Calculations on NbMnIrAl (F-43m) with rSCAN (remark: doubtful: the average over energy may be far from the value at the Fermi level itself, and can even change the other way) yield a N(E) within ~0.4 eV of EF of 0.160 states/eV per atom. With DFT (PBEsol), we obtain for Ti4CrCN4 (R-3m) a N(E) within ~0.4 eV of EF of 0.394 states/eV per atom, an electron spin polarization in an energy window around EF of -1.11 % and a largest on-site spin moment of 1.876 μB. With hybrid DFT (HSE06), we obtain for a Br_Se center (site 2 of 3) in Pt5Se6Te4 (No. 2) (sublattice concentration 1/12) a N(E) within ~0.4 eV of EF of 0.279 states/eV per atom. With v2-sregTM, we obtain for a Nb_Ta center in D022 TaAl3 (No. 139) (sublattice concentration 1/9) a N(E) within ~0.4 eV of EF of 0.175 states/eV per atom.